Calculated properties

* aqueous [Y(C6H4O2)2(H2O)4]⁻, square antiprismatic, singlet, ligand bound by 4 phenolic O; ligand, in any protonation state: catecholate: ωB97M-V/SMD//B3LYP-D4 with no outer waters lowest Wiberg bond order from Y to the ligand's phenolic O 0.40, highest Wiberg bond order from Y to the ligand's phenolic O 0.49, lowest Y–OH2 Wiberg bond index 0.22, max. WBI(Y–OH2) 0.27